Simulation summary

formula & space group & theory & mean hole mass [mₑ] \\
\hline
CdZnInOF5 & Cmm2 & r²SCAN+rVV10, averaged at 300 K & 3.52 \\